Simulation summary

crystal; case; method; remark; +1/0 CTL relative to the Si0.5Ge0.5 VBM [eV]; E_C − E_t (+1/0, Si0.5Ge0.5) [eV]; Fermi level above the amorphous SiO2 VBM at which charge states +1 and 0 have equal formation energy [eV]; (+1/0) charge transition level below the CBM of amorphous SiO2 [eV]; 0/-1 CTL relative to the Si0.5Ge0.5 VBM [eV]; E_C − E_t (0/-1, Si0.5Ge0.5) [eV]
interstitial H near the interface of SiO2 on relaxed Si0.5Ge0.5(001); Si0.5Ge0.5, 8.6 Å from interface 1, bonding to Si: 2 at charge +1, 1 at charge -1; DFT-HSE06; "one site in one model; a metastable level; this method missed its lab check"; 0.65; 0.28; 4.94; 2.54; 0.09; 0.84